First-principles data

1. Ge₂Sb₄Se₃Te₅ in Cm: r2SCAN+rVV10 lattice parameter along the a axis 7.194 angstrom, lattice constant b 4.150 angstrom, lattice parameter c 27.43 angstrom
2. TaMn₂S₆ in C2/m, two-dimensional structure, 2 ML: v2-sregTM electron work function 5.44 eV
3. Zr2Sn3Se10 in C2/m, neutral H interstitial, 30-atom cell: vdW-DF-C09 calculated widest DOS gap near the Fermi level EF 0.343 eV, calculated energy gap between occupied and unoccupied states 0.000 eV
4. (101̄0)-oriented Sr₂MgS₃ surface in P3̄m1, film thickness 14.0 Å: r²SCAN VBM depth below vacuum 4.47 eV
5. (110)-oriented CsAlSe₂ surface in Ama2, film thickness 8.3 Å: N12-SX VBM depth below vacuum 5.46 eV
6. Na₂TlAs in P2₁/m, Pb_{Na} (next to 4 As, 5 Na and 3 Tl), 1 in every 24 substituted: PET-OMat-S (machine-learned potential) ΔE_sub 0.75 eV
7. Mg₈Rh₂Au in P1̄, neutral Nᵢ, 33-atom supercell: PBEsol density of states within about 0.4 eV of the Fermi energy 0.335 states/eV per atom
8. ZrAgPdSn in F4̄3m: PBEsol density of states within about 0.4 eV of the Fermi energy 0.406 states/eV per atom
9. ZrFe₆Ge₆ in P6/mmm, neutral V_{Ge} (site 2 of 3), 39-atom supercell: PBEsol+DMFT (remark: not the ground state) largest persistent d-electron local moment in the paramagnet 1.246 Bohr magnetons, max. instantaneous d moment 2.048 Bohr magnetons
10. Cu2SiS3 in Fdd2, (010) surface, 11.0 Å film: HSE12s electron affinity (EA) 4.00 eV
11. Sr₂GeTe₄ in Ama2, P_{Te} (site 3 of 3), 1 in every 16 substituted: r²SCAN lattice parameter along the a axis 11.01 angstrom, lattice constant b 11.31 angstrom, lattice parameter c 8.004 angstrom, mean nearest-neighbor distance dNN of the dopant site 2.257 angstrom, relative change in mean atomic volume -2.191 %
12. eta-Ta₂N₃: GAM (remark: doubtful: it includes the strain energy of another functional's geometry) formation energy per atom -0.29 eV/atom
13. WPt₃ in Pmmn: PET-OMAD-S (machine-learned potential) mean atomic volume 15.0 Å3/atom
14. Au8Ge in I4/mmm: r2SCAN+SOC (remark: doubtful) density of states within about 0.2 eV of the Fermi energy 0.311 states/eV per atom
15. LaRh2P2 in P4/nmm, (100) surface, 6.2 Å film: HSE06 calculated band gap Eg 0.00 eV
16. L12-ordered Au₃Cu, Rh_{Cu}, 1 in every 8 substituted: HSE06 (remark: doubtful: it includes the strain energy of another functional's geometry) ΔE_sub 0.95 eV